## TlI3 (thallium iodide) (#166)
r2SCAN+rVV10 results
remark: without LO-TO splitting
highest zone-center phonon: 126 cm-1

## MgBCH (P2/c)
r2SCAN results
magnetic moment: 0.0 μB/atom

## Al2S3 (aluminum sulfide) (#167)
r2SCAN+rVV10 results
theoretical band gap: 2.9 eV
experiment: Al2S3 (P61): band gap 4.1 eV

## RaPt2 intermetallic (#227)
r2SCAN results
magnetic moment: 0.0 μB/atom

## K3NbWO7 (potassium niobium tungsten oxide) (#36)
r2SCAN+rVV10 results
magnetic moment: 0.0 μB/atom

## ScNa3Ge2O7 (#62)
r2SCAN, of the electrons alone, at long wavelengths results
refractive index: 1.723
birefringence: 0.021

## ScPbO2F (#123)
r2SCAN results
volume: 14 Å³/atom

## Tl2SeBr4Cl2 (#139)
r2SCAN+rVV10 results
volume: 29 Å³/atom

## BiCaO2Br (#63)
HSE06 results
theoretical least direct gap: 4.69 eV
density: 6.00 g/cm³
energy above competing phases: 12 meV/atom

## CaB3O5F (#4)
r2SCAN results
remark: without LO-TO splitting
highest zone-center phonon: 1541 cm-1

## In2ONCl (R-3m)
HSE06 results
theoretical least direct gap: 1.52 eV

## Hf2AlSbTe2 (#115)
r2SCAN+rVV10 results
magnetic moment: 0.0 μB/atom